Simulation summary

formula, symmetry, method, remark, result
Al3CrO6, R32, the RPA on the spins' coupling (on r2SCAN+U's orbitals), -, RPA energy gain of ferromagnetic over antiparallel alignment -88 meV per magnetic atom
Ni4O3(OH)2, P-3m1, the RPA on the spins' coupling (on r2SCAN+U's orbitals), -, RPA energy gain of ferromagnetic over antiparallel alignment -82 meV per magnetic atom
CuSe4S2Br2, P-1, the RPA on the spins' coupling (on r2SCAN+U's orbitals), too small to rank the orders, RPA energy gain of ferromagnetic over antiparallel alignment -1 meV per magnetic atom
manganese ferrite, R-3m, the RPA on the spins' coupling (on r2SCAN+U's orbitals), -, RPA energy gain of ferromagnetic over antiparallel alignment -315 meV per magnetic atom
BaMo2O2(P2O7)2, P21/c, the RPA on the spins' coupling (on r2SCAN+U's orbitals), too small to rank the orders, RPA energy gain of ferromagnetic over antiparallel alignment -1 meV per magnetic atom
YOsO4, Pc, the RPA on the spins' coupling (on r2SCAN+U's orbitals), -, RPA energy gain of ferromagnetic over antiparallel alignment -244 meV per magnetic atom
nickel chromite, Imma, the RPA on the spins' coupling (on r2SCAN+U's orbitals), -, RPA energy gain of ferromagnetic over antiparallel alignment -49 meV per magnetic atom
RbGdRuH6, F-43m, the RPA on the spins' coupling (on r2SCAN+U's orbitals), too small to rank the orders, RPA energy gain of ferromagnetic over antiparallel alignment 1 meV per magnetic atom
ZnFeOCl3, Pmmn, the RPA on the spins' coupling (on r2SCAN+U's orbitals), -, RPA energy gain of ferromagnetic over antiparallel alignment -132 meV per magnetic atom
NiFeNbO4F2, Pm, the RPA on the spins' coupling (on r2SCAN+U's orbitals), -, RPA energy gain of ferromagnetic over antiparallel alignment -37 meV per magnetic atom
MnC6O2N10H8, Aea2, the RPA on the spins' coupling (on r2SCAN+U's orbitals), -, RPA energy gain of ferromagnetic over antiparallel alignment -2 meV per magnetic atom
KCuNiF6, F-43m, the RPA on the spins' coupling (on r2SCAN+U's orbitals), -, RPA energy gain of ferromagnetic over antiparallel alignment -254 meV per magnetic atom; exchange coupling J through a single anion (RPA) -42.3 meV